First-principles data

r²SCAN predicts that an extra V atom in amorphous SiO2 (charge +2, mean over cells' lowest sites) (remark: this method missed its lab check; a learned potential made the glass) has a minimum interatomic distance to V of 2.09 Å.

r²SCAN gives V on Si's site at the Si core of the basal 90° Shockley partial in SiC (space group P63mc) (4H polytype, Burgers vector 1/3⟨1-100⟩, line along ⟨11-20⟩, glide plane (0001), core structure: glide set, with the double-period reconstruction, one defect per 12.3 Å of line) a nearest-neighbor distance of V at the dislocation core, charge state 0 of 2 Å, a Löwdin atomic charge of V at the dislocation core (defect charge state 0) of 1.15 e, a Hirshfeld-projected atomic moment of vanadium at the dislocation core for defect charge 0 of 0.97 Bohr magnetons, a distance of the lowest-energy site from the dislocation core centre, charge state 0 of 2.0 Å and an excess Voronoi volume of its most stable site in the clean dislocation core, for charge state 0 of 8.1 %.

r²SCAN predicts that V on Ti's site at the I2 stacking fault on (0001) in Ti (space group P63/mmc) (remark: an electronic state is unsure; this method probably overstates the magnetism) has a nearest-neighbor distance of V on the site nearest the fault plane of 2.878 Å, a shortest bond length of V in the bulk-like region away from the fault of 2.847 Å and a relaxation volume far from the fault of -2.3 Å^3.

PBEsol gives V on Mo's site at the 1/2⟨111⟩ edge dislocation in Mo (space group Im-3m) (Burgers vector 1/2⟨111⟩, line along ⟨112⟩, glide plane (110), one defect per 7.7 Å of line) a d$_{NN}$(V) in the bulk of 2.69 Å and a Löwdin charge of V in the bulk of 0.31 e.